r2SCAN predicts that Pt2Mg3 in P-3m1 has an absorption of a small sphere in water (400 to 700 nm) of 21 μm²/μm³ and an absorption of a small sphere in water (700 to 1350 nm) of 5.4 μm²/μm³.
HSE06 gives ReRb2Br5Cl in I4mm a calculated band gap of 2.66 eV.
r2SCAN gives monazite LaPO4 an electrons per atom (filled shells, La 5d) of 1.0, a band centre from the valence band top (filled shells, La 5d) of -3.15 eV, an electrons per atom (filled shells, La 4f) of 0.2, a band centre from the valence band top (filled shells, La 4f) of -1.99 eV, an electrons per atom (filled shells, P 3p) of 1.0 and a band centre from the valence band top (filled shells, P 3p) of -4.80 eV.
r2SCAN+rVV10 gives InLaSr2N in P4/mmm a field gradient Vzz (Sr) of -11.3 ×10²¹ V/m², a field gradient's asymmetry (Sr) of 0.09, a quadrupole coupling size (Sr) of 83.2 MHz, a highest NQR line (Sr) of 13.9 MHz, a field gradient Vzz (La) of -40.8 ×10²¹ V/m² and a field gradient's asymmetry (La) of 0.00.
r2SCAN predicts that Al3Rh2Mg in Cmcm has a mean Bader charge (Mg) of 1.50 e, a mean Bader charge (Rh) of -3.29 e and a mean Bader charge (Al) of 1.70 e.
r2SCAN gives BiSnIn4 in Pmma an electrons per atom (filled shells, Sn 5p) of 2.5, a band centre from the Fermi level (filled shells, Sn 5p) of -2.68 eV, an electrons per atom (filled shells, Bi 6s) of 1.7, a band centre from the Fermi level (filled shells, Bi 6s) of -10.72 eV, an electrons per atom (filled shells, Bi 6p) of 3.1 and a band centre from the Fermi level (filled shells, Bi 6p) of -2.67 eV.
r2SCAN+SOC gives In5Br3Cl2 in C2/m a r2SCAN gap with the coupling of 1.20 eV.
r2SCAN gives Y3Cu2Zn in P4/mmm a reflectance (450 nm) of 36 %, a reflectance (550 nm) of 44 %, a reflectance (633 nm) of 44 % and a reflectance (650 nm) of 45 %.